First-principles data

When Si3Ge2Sn (P3m1) ((0001) in-plane biaxial strain of +2.4%) is calculated with PBEsol, the lattice constant a is 4.128 Å, the lattice constant c is 9.790 Å, the density is 4.002 g/cm³, the mean distance to the nearest neighbour is 2.444 Å, the shortest distance from Si to its first shell of neighbours is 2.403 Å and the longest distance from Si to its first shell of neighbours is 2.602 Å.
We ran revPBE on Sn2TiSiO8 (I-4m2) and found that its computed smallest direct gap is 2.078 eV.
We ran PBEsol on BaSrTi2O6 (P4/mmm) (P4/mmm order with 67% unlike pairs) (remark: doubtful: the cells may differ in a second way, such as a distortion that only some of them made, so their differences needn't come from the stated change) and found that its energy relative to the I4mm order is -1.961 meV/atom.
We ran PBEsol on K2Na3I5 (I4/mmm) and found that its elastic Debye temperature is 144.4 K.
When Mo4SSe7 (Cm) (pressurized to 4 GPa) is calculated with PBE0@PBE, the computed smallest direct gap is 2.188 eV.
When Mo3IrCuAl3 (P3m1) is calculated with PBEsol, the lattice constant a is 4.245 Å, the lattice constant c is 7.914 Å, the density is 8.398 g/cm³, the mean distance to the nearest neighbour is 2.565 Å, the shortest distance from Al to its first shell of neighbours is 2.491 Å and the longest distance from Al to its first shell of neighbours is 3.136 Å.
We ran PET-OMat-S (machine-learned potential) on InGaAlAs3 (Cm) and found that its volume is 25.5 Å³/atom.
When Cu7Ga (P2/m) is calculated with PET-OMAD-S (machine-learned potential) (remark: without LO-TO splitting), the highest zone-center phonon is 249 cm-1.